Simulation summary

rev-vdW-DF2 gives SiBrI(ads) → SiI(ads) + Br(ads) on C54-TiSi2(131) (Si/Ti termination, a < b < c) (remark: the barrier may be far too high, as the path may not begin at the reactant's lowest pose; the saddle is mainly another motion than the bond's breaking) a length of the breaking Br-Si bond in the transition state of 2.33 angstrom, a TS imaginary mode frequency with a frozen slab (absolute value) of 42 cm⁻¹, a total net Bader charge of the adsorbed species in the TS geometry of -0.46 e and a zero-point energy correction to the forward activation energy of -0.01 eV.
rev-vdW-DF2 gives the reaction SiBr3I* → SiBr2I* + Br* on Si-terminated tetragonal WSi2(112) (remark: the barrier may be far too high, as the path may not begin at the reactant's lowest pose; the saddle is mainly another motion than the bond's breaking) a length of the breaking Br-Si bond in the transition state of 2.28 angstrom, a TS imaginary mode frequency with a frozen slab (absolute value) of 82 cm⁻¹, a total net Bader charge of the adsorbed species in the TS geometry of -0.36 e and a zero-point energy correction to the forward activation energy of 0.00 eV.
rev-vdW-DF2 gives SiBr2I* → SiBrI* + Br* on the Si-terminated Mo5Si3(110) surface (remark: the saddle has no imaginary mode on a rigid slab) a length of the breaking Br-Si bond in the transition state of 2.42 angstrom, a total net Bader charge of the adsorbed species in the TS geometry of -0.38 e and a zero-point energy correction to the forward activation energy of 0.01 eV.
rev-vdW-DF2 gives splitting of chemisorbed SiBrI into adsorbed SiI and a bromine adatom on Si-terminated MoSi2(112) with the tetragonal structure a length of the breaking Br-Si bond in the transition state of 2.45 angstrom, a TS imaginary mode frequency with a frozen slab (absolute value) of 32 cm⁻¹, a total net Bader charge of the adsorbed species in the TS geometry of -0.32 e and a zero-point energy correction to the forward activation energy of -0.01 eV.